Compound & Space group & Case & Method & Chemical isomer shift of antimony with respect to InSb [mm/s] & Sb Mössbauer quadrupole coupling constant e²qQ [mm/s] & Main component V_zz of the EFG tensor at Sb [×10²¹ V/m²] & Electric field gradient asymmetry η at the antimony nucleus \\
\hline
Ca2Cu2PSb & P-6m2 & Mössbauer signal from 121Sb nuclei & DFT (r2SCAN) & 2.31 & -1.95 & 4.44 & 0.00 \\
BaO6SbTe & P312 & Mössbauer signal from 121Sb nuclei & DFT (r2SCAN) & 7.29 & -1.34 & 3.06 & 0.00 \\
MnOSb & P4/nmm & Mössbauer signal from 121Sb nuclei & r2SCAN+rVV10 & -1.65 & 11.88 & -27.1 & 0.06 \\
Ba4NaO12Sb3 & Im-3m & Mössbauer signal from 121Sb nuclei & DFT (r2SCAN) & 6.97 & 14.46 & -33.0 & 0.00 \\